crystal  space group  case  method  remark  result  experiment
ZnLiCsTe$_{2}$  I$\bar{4}$m2  -  r2SCAN  -  density 4.830 g/cm³; mean distance to the nearest neighbour 2.979 Å; lattice constant a 4.487 Å; lattice constant c 15.72 Å; mean distance from the Te site to its 4 nearest neighbours 2.734 Å  -
Al$_{2}$NP  P$\bar{4}$m2  -  r2SCAN  -  density 2.793 g/cm³; mean distance to the nearest neighbour 2.094 Å; lattice constant a 3.529 Å; lattice constant c 9.445 Å; mean distance from the Al site to its 4 nearest neighbours 2.137 Å  -
InLaSb$_{2}$Te$_{6}$  Imm2  -  PBEsol  -  density 6.511 g/cm³; mean distance to the nearest neighbour 3.088 Å; lattice constant a 4.407 Å; lattice constant b 6.198 Å; lattice constant c 23.58 Å; mean distance from the La site to its 6 nearest neighbours 3.186 Å  -
HfSi$_{2}$GeO$_{8}$  Cmm2  -  r2SCAN  -  density 6.463 g/cm³; mean distance to the nearest neighbour 1.816 Å; lattice constant a 6.114 Å; lattice constant b 6.326 Å; lattice constant c 5.784 Å; mean distance from the Si site to its 6 nearest neighbours 1.814 Å  -
SnBeSSe  P3m1  -  PBEsol  -  density 4.205 g/cm³; mean distance to the nearest neighbour 2.362 Å; lattice constant a 3.584 Å; lattice constant c 8.473 Å; mean distance from the Sn site to its 4 nearest neighbours 2.898 Å  -
Bi$_{2}$Sn$_{2}$CaBa$_{3}$  Fmmm  -  r2SCAN  -  density 6.391 g/cm³; mean distance to the nearest neighbour 3.639 Å; lattice constant a 9.661 Å; lattice constant b 10.89 Å; lattice constant c 10.94 Å; mean distance from Ca to its 12 nearest neighbours 3.716 Å  -
Ir$_{3}$Nb$_{2}$  Immm  -  r2SCAN  -  density 16.23 g/cm³; mean distance to the nearest neighbour 2.750 Å; lattice constant a 2.831 Å; lattice constant b 3.833 Å; lattice constant c 14.38 Å; mean distance from the Ir site to its 12 nearest neighbours 2.803 Å  -
BeMg3S2Te2  R3m  -  r2SCAN  -  density 3.292 g/cm³; mean distance to the nearest neighbour 2.411 Å; lattice constant a 4.140 Å; lattice constant c 40.91 Å; mean distance from the Mg site to its 4 nearest neighbours 2.591 Å  -
Mg$_{4}$Cs$_{2}$Se$_{3}$S  Amm2  -  PBEsol  -  density 3.560 g/cm³; mean distance to the nearest neighbour 2.812 Å; lattice constant a 6.311 Å; lattice constant b 6.324 Å; lattice constant c 14.77 Å; mean distance from the Mg site to its 4 nearest neighbours 2.656 Å  -
chalcopyrite zinc silicon nitride  -  -  r2SCAN  -  density 4.931 g/cm³; mean distance to the nearest neighbour 1.819 Å; lattice constant a 4.441 Å; lattice constant c 8.299 Å; mean distance from the N site to its 4 nearest neighbours 1.893 Å  -
HfSSe  P$\bar{3}$m1  -  r2SCAN+D3(BJ)  -  density 6.744 g/cm³; mean distance to the nearest neighbour 2.583 Å; lattice constant a 3.689 Å; lattice constant c 12.09 Å; mean distance from the Hf site to its 6 nearest neighbours 2.604 Å  a = 3.694 Å (CdI2 type)
AlAu$_{4}$Ti  Cmmm  -  r2SCAN  -  density 14.42 g/cm³; mean distance to the nearest neighbour 2.773 Å; lattice constant a 4.810 Å; lattice constant b 8.584 Å; lattice constant c 4.811 Å; mean distance from the Au site to its 14 nearest neighbours 2.983 Å  -
InScRb$_{2}$I$_{2}$Br$_{4}$  P$\bar{1}$  -  r2SCAN  -  density 3.802 g/cm³; mean distance to the nearest neighbour 2.923 Å; lattice constant a 7.748 Å; lattice constant b 7.843 Å; lattice constant c 8.282 Å; mean distance from I to its nearest neighbour 2.942 Å  -
zinc-blende ZnSe  F$\bar{4}$3m  uniaxially strained by +0.75% along [110]  r2SCAN  -  density 5.256 g/cm³; mean distance to the nearest neighbour 2.454 Å; shortest distance from Se to its first shell of neighbours 2.454 Å; longest distance from Se to its first shell of neighbours 2.458 Å; mean transverse strain -0.219 %  unstrained ZnSe (cubic, F-43m): density 5.266 g/cm³ (300 K)
Mn$_{4}$HgS$_{2}$Te$_{3}$  R3m  -  r2SCAN  not the ground state  density 5.039 g/cm³; mean distance to the nearest neighbour 2.575 Å; lattice constant a 4.321 Å; lattice constant c 53.03 Å; mean distance from the Mn site to its 4 nearest neighbours 2.625 Å  -
Ga$_{2}$NbZr$_{3}$C$_{2}$  P3m1  -  r2SCAN  -  density 6.755 g/cm³; mean distance to the nearest neighbour 2.427 Å; lattice constant a 3.280 Å; lattice constant c 13.98 Å; mean distance from the Ga site to its 12 nearest neighbours 3.107 Å  -
zirconium(IV) selenide (ZrSe$_{2}$)  R3m  -  r2SCAN+D3(BJ)  -  density 5.418 g/cm³; mean distance to the nearest neighbour 2.708 Å; lattice constant a 3.690 Å; lattice constant c 19.43 Å; mean distance from the Zr site to its 6 nearest neighbours 2.709 Å  ZrSe2 (hexagonal, P-3m1): density 5.48 g/cm³
titanium(II) telluride (TiTe)  P$\bar{6}$m2  -  r2SCAN  -  density 6.857 g/cm³; mean distance to the nearest neighbour 2.793 Å; lattice constant a 3.674 Å; lattice constant c 3.634 Å; mean distance from the Te site to its 6 nearest neighbours 2.793 Å  -
InGaS2  I4/mcm  -  PBEsol  -  density 4.642 g/cm³; mean distance to the nearest neighbour 2.445 Å; lattice constant a 7.776 Å; lattice constant c 5.885 Å; mean distance from the Ga site to its 4 nearest neighbours 2.285 Å  -
CuIrSc$_{2}$  Fm$\bar{3}$m  +0.8% biaxial strain parallel to (110)  r2SCAN  -  density 8.514 g/cm³; mean distance to the nearest neighbour 2.782 Å; shortest distance from Sc to its first shell of neighbours 2.781 Å; longest distance from Sc to its first shell of neighbours 2.814 Å; strain normal to the (110) plane -0.790 %  -
AgYOSe  P4/nmm  -  HSE06  -  density 6.636 g/cm³; mean distance to the nearest neighbour 2.511 Å; lattice constant a 3.947 Å; lattice constant c 9.370 Å; mean distance from the Y site to its 4 nearest neighbours 2.247 Å  -
AlPt$_{2}$La  R$\bar{3}$m  -  r2SCAN  -  density 11.04 g/cm³; mean distance to the nearest neighbour 2.723 Å; lattice constant a 4.318 Å; lattice constant c 15.54 Å; mean distance from the Pt site to its 10 nearest neighbours 2.892 Å  -
BiInSr$_{2}$O$_{6}$  C2/m  -  r2SCAN  -  density 6.937 g/cm³; mean distance to the nearest neighbour 2.181 Å; lattice constant a 10.13 Å; lattice constant b 5.848 Å; lattice constant c 5.904 Å; β of the conventional cell 125.4 °  -
ZrZn2Ge  P4/mmm  -  r2SCAN  -  density 7.456 g/cm³; mean distance to the nearest neighbour 2.801 Å; lattice constant a 3.961 Å; lattice constant c 4.183 Å; mean distance from the Zr site to its 12 nearest neighbours 2.854 Å  -